GaNa6As3 (P-1) by DFT (r2SCAN) => m*_DOS (electrons) 0.18 m0, Nc at 300 K 1.9e+18 per cm³, energy separation between the two lowest conduction bands 0.38 eV, hole effective mass mp* 2.4 m0, valence-band density-of-states effective mass 5.6 m0, valence band effective density of states Nv at 300 K 3.3e+20 per cm³